Simulation summary

Compound & System & Method & Remark & Magnitude of ΔV across a lone α-In$_{2}$Se$_{3}$-type Ga$_{2}$Te$_{3}$ layer on this lattice [V] \\
\hline
bilayer of α-In2Se3-type Ga2Te3 (fourfold side down) sliding from AbBcA BcCaB to AbBcA CaAbC stacking & atomic planes listed from the bottom, A/B/C for anions and a/b/c for cations & r2SCAN+rVV10 & not checked against measurements & 0.88 \\